Calculated properties

Task: estimate the ωB97M-V//ωB97X-D3(BJ) result for the gas-phase dissociative electron attachment e⁻ + RhCp(CO)(CNMe) → RhCp(CNMe)⁻ + CO (CNMe: methyl isocyanide) (remark: not checked against measurements).
Answer: thermochemical threshold energy at 0 K 1.14 eV

Q: What does ωB97M-V//ωB97X-D3(BJ) give for dissociative electron attachment to gas-phase TiClBr yielding Cl⁻ and TiBr (remark: not checked against measurements)?
A: The thermochemical threshold energy at 0 K is 1.43 eV.

Q: What does ωB97M-V//ωB97X-D3(BJ) give for the gas-phase dissociative ionization e⁻ + GaMeBr2 → GaMeBr⁺ + Br + 2 e⁻ (remark: not checked against measurements)?
A: The thermochemical threshold energy at 0 K is 10.55 eV.

Task: estimate the ωB97M-V//ωB97X-D3(BJ) result for the gas-phase ion-pair formation e⁻ + Zn(NHtBu)2 → Zn(NHtBu)⁻ + NHtBu⁺ (rearranged) + e⁻ (remark: not checked against measurements).
Answer: thermochemical threshold energy at 0 K 7.04 eV

Q: What does r2SCAN-D4//ωB97X-D3(BJ) give for the gas-phase ion-pair formation e⁻ + SiHI2 → SiHI⁺ + I⁻ + e⁻ (remark: not checked against measurements)?
A: The thermochemical threshold energy at 0 K is 7.75 eV.

Q: What does CCSD(T)//ωB97X-D3(BJ) give for the gas-phase electron-impact reaction e + Ga(O₂CH) → Ga + O₂CH⁺ + 2e with rearrangement of the cation (remark: not checked against measurements)?
A: The thermochemical threshold energy at 0 K is 12.31 eV.

Q: What does PBE0-D3(BJ)//ωB97X-D3(BJ) give for Cl atom elimination from ZrCl₄(NH₃) upon gas-phase electron capture to leave the ZrCl₃(NH₃)⁻ anion (remark: not checked against measurements)?
A: The thermochemical threshold energy at 0 K is 3.93 eV.

Task: estimate the r2SCAN-D4//ωB97X-D3(BJ) result for the gas-phase ion-pair formation e⁻ + InMe2(PH3) → InMe2⁻ + PH3⁺ + e⁻ (remark: not checked against measurements).
Answer: thermochemical threshold energy at 0 K 8.79 eV

Task: estimate the ωB97M-V//ωB97X-D3(BJ) result for the polar dissociation of an isolated WO₂Br₂ molecule to WO₂Br⁺ and Br⁻ by electron impact (remark: not checked against measurements).
Answer: thermochemical threshold energy at 0 K 10.04 eV

Q: What does B2GP-PLYP-D3(BJ)//ωB97X-D3(BJ) give for the gas-phase ion-pair formation e⁻ + MoO2EtCl → MoO2Cl⁻ + C2H5⁺ + e⁻ (remark: not checked against measurements; a ground state's spin is unsure)?
A: The thermochemical threshold energy at 0 K is 8.77 eV.

Task: estimate the r2SCAN-D4//ωB97X-D3(BJ) result for the gas-phase dissociative ionization e⁻ + AsH(OH) → AsH⁺ + OH + 2 e⁻ (remark: not checked against measurements).
Answer: thermochemical threshold energy at 0 K 13.02 eV

Task: estimate the r2SCAN-D4//ωB97X-D3(BJ) result for the gas-phase dissociative electron attachment e⁻ + CuCp(NMe3) → Cu(NMe3)⁻ (as loosely held pieces) + Cp (remark: not checked against measurements).
Answer: thermochemical threshold energy at 0 K 2.59 eV

Task: estimate the r2SCAN-D4//ωB97X-D3(BJ) result for the gas-phase ion-pair formation e⁻ + Mo(CO)4(NH3) → Mo(CO)3(NH3)⁻ + CO⁺ + e⁻ (remark: not checked against measurements).
Answer: thermochemical threshold energy at 0 K 14.67 eV

Q: What does r2SCAN-D4//ωB97X-D3(BJ) give for the gas-phase dissociative ionization e⁻ + SbO2Cl → SbO2 + Cl⁺ + 2 e⁻ (remark: not checked against measurements)?
A: The thermochemical threshold energy at 0 K is 15.58 eV.

Task: estimate the CCSD(T)//ωB97X-D3(BJ) result for the polar dissociation of an isolated CrOF molecule to CrO⁺ and F⁻ by electron impact (remark: not checked against measurements; some of this molecule's thresholds have a large triples correction; spin-contaminated).
Answer: thermochemical threshold energy at 0 K 10.60 eV

Task: estimate the ωB97M-V//ωB97X-D3(BJ) result for the ionizing electron–ZrCl₃(NCO) collision in the gas phase that yields the ZrCl₃ cation, a neutral NCO fragment and 2 free electrons (remark: not checked against measurements).
Answer: thermochemical threshold energy at 0 K 12.85 eV

Task: estimate the r2SCAN-D4//ωB97X-D3(BJ) result for dissociative electron attachment to gas-phase WOI yielding O⁻ and WI (remark: not checked against measurements).
Answer: thermochemical threshold energy at 0 K 6.10 eV

Q: What does CCSD(T)//ωB97X-D3(BJ) give for dissociative electron attachment to gas-phase AlH₂(CF₃) producing AlH₂⁻ and CF₃ (remark: not checked against measurements)?
A: The thermochemical threshold energy at 0 K is 2.31 eV.

Q: What does CCSD(T)//ωB97X-D3(BJ) give for the gas-phase dissociative ionization e⁻ + GeMe2(NH2) → GeMe2 + NH2⁺ + 2 e⁻ (remark: not checked against measurements; a structure keeps a stray imaginary mode)?
A: The thermochemical threshold energy at 0 K is 13.65 eV.

Q: What does r2SCAN-D4//ωB97X-D3(BJ) give for the gas-phase dissociative electron attachment e⁻ + AlCl2(NC4H8) → AlCl(NC4H8)⁻ + Cl (ligand: pyrrolidino) (remark: not checked against measurements)?
A: The thermochemical threshold energy at 0 K is 3.43 eV.

Task: estimate the ωB97M-V//ωB97X-D3(BJ) result for dissociative electron attachment to gas-phase PbOF yielding O⁻ and PbF (remark: not checked against measurements).
Answer: thermochemical threshold energy at 0 K 1.22 eV

Task: estimate the ωB97M-V//ωB97X-D3(BJ) result for the gas-phase dissociative electron attachment e⁻ + Ge(dmamp)2 → Ge(dmamp) + dmamp⁻ (dmamp: 1-dimethylamino-2-methyl-2-propoxo) (remark: not checked against measurements).
Answer: thermochemical threshold energy at 0 K 2.26 eV

Task: estimate the B2GP-PLYP-D3(BJ)//ωB97X-D3(BJ) result for the gas-phase dissociative electron attachment e⁻ + Si(allyl)Cl3 → Si(allyl)Cl2 + Cl⁻ (remark: not checked against measurements).
Answer: thermochemical threshold energy at 0 K 1.20 eV

Q: What does PBE0-D3(BJ)//ωB97X-D3(BJ) give for the gas-phase dissociative ionization e⁻ + AsH(NMe2) → As(NMe2)⁺ + H + 2 e⁻ (remark: not checked against measurements)?
A: The thermochemical threshold energy at 0 K is 9.74 eV.

Q: What does ωB97M-V//ωB97X-D3(BJ) give for the gas-phase dissociative ionization e⁻ + SiH2(NEt2) → SiH(NEt2)⁺ + H + 2 e⁻ (remark: not checked against measurements)?
A: The thermochemical threshold energy at 0 K is 9.89 eV.

Q: What does ωB97M-V//ωB97X-D3(BJ) give for the gas-phase ion-pair formation e⁻ + As(vinyl)2 → As(vinyl)⁻ + C2H3⁺ + e⁻ (remark: not checked against measurements)?
A: The thermochemical threshold energy at 0 K is 10.51 eV.

Q: What does PBE0-D3(BJ)//ωB97X-D3(BJ) give for the appearance of F⁺ from gaseous HfF₄(CO) under electron impact (co-products: HfF₃(CO) + 2 e⁻) (remark: not checked against measurements)?
A: The thermochemical threshold energy at 0 K is 23.66 eV.

Task: estimate the PBE0-D3(BJ)//ωB97X-D3(BJ) result for the gas-phase ion-pair formation e⁻ + Ru(allyl)(CO)2 → Ru(CO)2⁺ + allyl⁻ + e⁻ (remark: not checked against measurements).
Answer: thermochemical threshold energy at 0 K 10.18 eV

Q: What does r2SCAN-D4//ωB97X-D3(BJ) give for the gas-phase ion-pair formation e⁻ + tBuF → tBu⁺ + F⁻ + e⁻ (parent molecule: tert-butyl fluoride) (remark: not checked against measurements)?
A: The thermochemical threshold energy at 0 K is 8.24 eV.

Q: What does r2SCAN-D4//ωB97X-D3(BJ) give for the gas-phase dissociative ionization e⁻ + GeCl2(thf) → GeCl2⁺ + THF + 2 e⁻ (thf: tetrahydrofuran) (remark: not checked against measurements)?
A: The thermochemical threshold energy at 0 K is 10.81 eV.

Task: estimate the B2GP-PLYP-D3(BJ)//ωB97X-D3(BJ) result for the gas-phase dissociative ionization e⁻ + InCl(NEt2) → In(NEt2) + Cl⁺ + 2 e⁻ (remark: not checked against measurements).
Answer: thermochemical threshold energy at 0 K 15.25 eV

Task: estimate the ωB97M-V//ωB97X-D3(BJ) result for the gas-phase dissociative ionization e⁻ + BH2(OiPr) → BH2 + OiPr⁺ (rearranged) + 2 e⁻ (remark: not checked against measurements).
Answer: thermochemical threshold energy at 0 K 11.65 eV